Simulation summary

Q: What does r²SCAN give for Sr3LaV2O9 (P63/mmc)?
A: The net magnetic moment is 0.07 μB per atom.